First-principles data

monoclinic CuNa4O3 [Cm] (start: HSE06) was studied in G0W0 from HSE06, where its QP energy gap E_g from HSE06-based G0W0 equals 4.10 eV, its G0W0/HSE06 lowest spin-allowed direct bandgap equals 4.11 eV, its energy separation between spin-up and spin-down conduction band minima from one-shot GW on HSE06 equals 0.00 eV and its VBM spin splitting (G0W0, HSE06 starting point) equals 0.00 eV.
tetragonal Mg4O5V [I4/mmm] was studied in DFT (r2SCAN), where its formation enthalpy equals -2.81 eV atom⁻¹.
triclinic Ge2S6Te [P1] was studied in r²SCAN+rVV10, where its calculated density equals 3.04 g/cm3, its energy above the convex hull of competing phases equals 73 meV atom⁻¹ and its E_coh equals 3.42 eV atom⁻¹.
Within r²SCAN+U, orthorhombic CuFeO6Sc2 [Ibca] is found to have a formation enthalpy of -2.52 eV atom⁻¹.
Within DFT (r2SCAN), hexagonal Ir3Mn [P63/mmc] is found to have a calculated density of 18.88 g/cm3, an energy above the convex hull of competing phases of 54 meV atom⁻¹, an E_coh of 6.35 eV atom⁻¹ and an electronic density of states at the Fermi level N(E_F) of 0.95 per eV per atom.
triclinic Bi5Ga2Ge3 [P1] was studied in r²SCAN+rVV10, where its calculated density equals 7.47 g/cm3, its energy above the convex hull of competing phases equals 69 meV atom⁻¹, its E_coh equals 3.03 eV atom⁻¹ and its electronic density of states at the Fermi level N(E_F) equals 0.12 per eV per atom.
Within DFT (r2SCAN), monoclinic CoSe4Sr2 [P21/c] (remark: the magnetic order is undecided) is found to have a net magnetization of 0.03 μB/atom.
Within r²SCAN+rVV10, monoclinic NiS5Si2 [P21] is found to have a net magnetization of 0.00 μB/atom.
Within r²SCAN+rVV10, CoTi2Te5 [P-1] is found to have a net magnetization of 0.15 μB/atom.
Nb6Mn6BeSi3As2 [P-6] was studied in DFT (r2SCAN), where its highest magnetic moment on any atom equals 3.09 μB, its μ_0M equals 0.00 T, its unsigned degree of spin polarisation at E_F equals 0.00 % and its energy gain of the FM state over the most stable alternative spin configuration equals -61 meV per magnetic atom.
tetragonal Ca3S3Sb2 [P4/nmm] was studied in DFT (r2SCAN), where its volume per atom equals 25.7 Å^3/atom.
orthorhombic Al9Mn2 [Cmcm] was studied in DFT (r2SCAN), where its net magnetization equals 0.00 μB/atom.
Within r²SCAN+U, by a search for non-collinear orders, monoclinic Ca2MnO6Os [P21/c] is found to have a M_tot (noncollinear) of 0.00 μB per formula unit.
Within DFT (r2SCAN), cubic Mn3MoN4 [P-43m] is found to have a rigidity modulus of 52 GPa and a Young's modulus (Y) of 138 GPa.
Within r²SCAN+rVV10, rhombohedral CN2Y4 [R-3m] is found to have a calculated E_gap of 0.00 eV.
Within DFT (r2SCAN), Ta2Co3Ge [P63/mmc] is found to have a net magnetization of 0.00 μB/atom.